compound, symmetry, system, method, remark, result
trigonal C4GeSi3Sn2, "P3m1, #156", "(11-20) facet, 5.2 Å thick film", r2SCAN meta-GGA, -, density of states within about 0.2 eV of the Fermi energy 0.269 states/eV per atom
rhombohedral C2TiW, "R-3m, #166", "(10-10) facet, 5.3 Å thick film", DFT (PBE), -, density of states within about 0.2 eV of the Fermi energy 0.469 states/eV per atom
Ta3MoCo2, Fmm2, "(110) surface, 6.4 Å film", DFT (PBEsol), -, density of states within about 0.2 eV of the Fermi energy 1.164 states/eV per atom
omega-Zr, -, -, r2SCAN meta-GGA, -, density of states within about 0.2 eV of the Fermi energy 0.892 states/eV per atom; Fermi-surface average of vF 3.439 10⁵ m/s
orthorhombic Bi2Ca, "Cmcm, #63", "(001) facet, 6.8 Å thick film", DFT (PBEsol), doubtful, density of states within about 0.2 eV of the Fermi energy 0.938 states/eV per atom
Pd3Pt2, -, "film, in (100) orientation,, ~8 Å slab cut parallel to the {211} planes of the cubic parent structure", WC, -, density of states within about 0.2 eV of the Fermi energy 2.035 states/eV per atom
MoTaW, -, "film, in (010) orientation,, ~14 Å thick, indexed on the ordered crystal's axes, outermost Mo replaced by Re", AM05, -, density of states within about 0.2 eV of the Fermi energy 0.570 states/eV per atom
AlCuGa, -, "film, in (110) orientation,, roughly 8 Å in thickness, outermost Al sites occupied by In", DFT-LDA, -, density of states within about 0.2 eV of the Fermi energy 0.435 states/eV per atom
trigonal S2V, "P-3m1, #164", "freestanding sheet, 3L", LDA (VWN), -, density of states within about 0.2 eV of the Fermi energy 0.674 states/eV per atom
SnMoS4, C2/m, "sheet, 2 layers", DFT-LDA, -, density of states within about 0.2 eV of the Fermi energy 0.380 states/eV per atom
hexagonal Co2GeNiSi, "P-6m2, #187", -, DFT (PBE), -, density of states within about 0.2 eV of the Fermi energy 0.890 states/eV per atom
InLa3, -, "film, in (111) orientation,, around 9 Å in thickness", optB88-vdW, -, density of states within about 0.2 eV of the Fermi energy 1.426 states/eV per atom
ZrTi2N3, I4/mmm, "(110) surface, 6.6 Å film", DFT (PBE), -, density of states within about 0.2 eV of the Fermi energy 0.405 states/eV per atom
rhombohedral C2SiW, "R3m, #160", "(11-20) facet, 9.3 Å thick film", r2SCAN meta-GGA, -, density of states within about 0.2 eV of the Fermi energy 0.362 states/eV per atom
PtSn2, -, "(111) film, about 11 Å thick", WC, -, density of states within about 0.2 eV of the Fermi energy 0.412 states/eV per atom
hexagonal InP3Sb2, "P-6m2, #187", "(11-20) facet, 9.2 Å thick film", DFT (PBEsol), -, density of states within about 0.2 eV of the Fermi energy 0.319 states/eV per atom